First-principles data

charge-compensated Gd-doped tetragonal Hf0.5Zr0.5O2 (P42/nmc) with Gd on 6.25% of cation sites and vacancies on 1.56% of O sites, coherent with the (001) plane of the polar phase at -2% biaxial strain, in its own most stable orientation, one SQS supercell (Hf15Zr15Gd2O63)
functional: r²SCAN+rVV10
remark: this method missed its lab check
ΔE vs. polar Pca21 film: 8.2 meV per formula unit

tetragonal (P42/nmc) Hf0.5Zr0.5O2 with Al on 6.25% of the cation sites and compensating vacancies on 1.56% of the O sites, clamped to the polar phase's (001) plane at -1% biaxial strain, in its own lowest orientation, one quasi-random Hf15Zr15Al2O63 cell
functional: r²SCAN
remark: the same calculation in r2SCAN+rVV10 missed its lab check
ΔE vs. polar Pca21 film: 14.3 meV per formula unit

antipolar orthorhombic (Pbca) HfO2 with Ti on 6.25% of the cation sites, clamped to the polar phase's (111) plane at -3% biaxial strain, in its own lowest orientation, one quasi-random Hf30Ti2O64 cell
functional: LDA
remark: not checked against measurements
ΔE vs. polar Pca21 film: -29.5 meV per formula unit

t-phase ZrO2 (space group P42/nmc) with 6.25 cation% Ce, coherent with the (001) plane of the polar phase at 0% biaxial strain, in its own most stable orientation, one SQS supercell (Zr30Ce2O64)
functional: r²SCAN
remark: the same calculation in r2SCAN+rVV10 missed its lab check
ΔE vs. polar Pca21 film: 25.3 meV per formula unit

polar orthorhombic (Pca21) Hf0.5Zr0.5O2 with Ti on 6.25% of the cation sites, clamped to the polar phase's (001) plane at +3% biaxial strain, in its own lowest orientation, one quasi-random Hf15Zr15Ti2O64 cell
functional: r²SCAN+rVV10
remark: not checked against measurements
ΔE vs. polar Pca21 film: -21.8 meV per formula unit

polar o-HfO2 with 3.12% of the cations replaced by Sr and 1.56% of the O sites left vacant as compensation, coherent with the (111) plane of the polar phase at -3% biaxial strain, in its own most stable orientation, one SQS supercell (Hf31SrO63)
functional: HSE06 on r²SCAN+rVV10 geometries
remark: not checked against measurements
ΔE vs. polar Pca21 film: -0.6 meV per formula unit

ZrO2 (Pca2₁) doped with Ge at 6.25% of the cation sublattice, coherent with the (001) plane of the polar phase at +1% biaxial strain, in its own most stable orientation, one SQS supercell (Zr30Ge2O64)
functional: r²SCAN+rVV10
remark: not checked against measurements
ΔE vs. polar Pca21 film: -4.2 meV per formula unit

t-HfO2 (P42/nmc), on a (001) polar-phase template at -1% epitaxial strain, each phase in its own minimum-energy orientation
functional: r²SCAN+rVV10
remark: this method missed its lab check
ΔE vs. polar Pca21 film: 82.8 meV per formula unit

m-phase ZrO2 with P21/c symmetry, on a (111) polar-phase template at -1% epitaxial strain, each phase in its own minimum-energy orientation
functional: r²SCAN+rVV10
remark: not checked against measurements; the monoclinic phase is strongly distorted
ΔE vs. polar Pca21 film: 30.0 meV per formula unit

Hf0.5Zr0.5O2 (Pca2₁) doped with Ce at 6.25% of the cation sublattice, coherent with the (001) plane of the polar phase at -1% biaxial strain, in its own most stable orientation, one SQS supercell (Hf15Zr15Ce2O64)
functional: r²SCAN+rVV10
remark: not checked against measurements
ΔE vs. polar Pca21 film: 0.0 meV per formula unit

charge-compensated Mg-doped tetragonal HfO2 (P42/nmc) with Mg on 3.12% of cation sites and vacancies on 1.56% of O sites, coherent with the (001) plane of the polar phase at 0% biaxial strain, in its own most stable orientation, one SQS supercell (Hf31MgO63)
functional: HSE06 on r²SCAN+rVV10 geometries
remark: the same calculation in r2SCAN+rVV10 missed its lab check; the tetragonal cell is distorted, and is tetragonal only on average
ΔE vs. polar Pca21 film: 56.3 meV per formula unit

monoclinic (P21/c) Hf0.5Zr0.5O2 with Sc on 6.25% of the cation sites and compensating vacancies on 1.56% of the O sites, clamped to the polar phase's (111) plane at 0% biaxial strain, in its own lowest orientation, one quasi-random Hf15Zr15Sc2O63 cell
functional: r²SCAN
remark: not checked against measurements; the monoclinic phase is strongly distorted
ΔE vs. polar Pca21 film: 25.0 meV per formula unit

polar o-ZrO2 with 3.12% of the cations replaced by Ca and 1.56% of the O sites left vacant as compensation, coherent with the (001) plane of the polar phase at +1% biaxial strain, in its own most stable orientation, one SQS supercell (Zr31CaO63)
functional: LDA
remark: not checked against measurements
ΔE vs. polar Pca21 film: -5.0 meV per formula unit

ZrO2 with the monoclinic P21/c structure, Sc acceptors on 6.25% of the cation sublattice, O-site vacancies (1.56%) providing charge compensation, coherent with the (111) plane of the polar phase at +3% biaxial strain, in its own most stable orientation, one SQS supercell (Zr30Sc2O63)
functional: HSE06 on r²SCAN+rVV10 geometries
remark: not checked against measurements; the polar phase is strongly distorted
ΔE vs. polar Pca21 film: -40.0 meV per formula unit

polar orthorhombic (Pca21) ZrO2 with Mg on 3.12% of the cation sites and compensating vacancies on 1.56% of the O sites, clamped to the polar phase's (001) plane at -3% biaxial strain, in its own lowest orientation, one quasi-random Zr31MgO63 cell
functional: LDA
remark: not checked against measurements
ΔE vs. polar Pca21 film: -61.0 meV per formula unit

charge-compensated Ca-doped tetragonal Hf0.5Zr0.5O2 (P42/nmc) with Ca on 3.12% of cation sites and vacancies on 1.56% of O sites, coherent with the (111) plane of the polar phase at -1% biaxial strain, in its own most stable orientation, one SQS supercell (Zr16Hf15CaO63)
functional: r²SCAN+rVV10
remark: this method missed its lab check; the tetragonal cell is distorted, and is tetragonal only on average
ΔE vs. polar Pca21 film: 29.0 meV per formula unit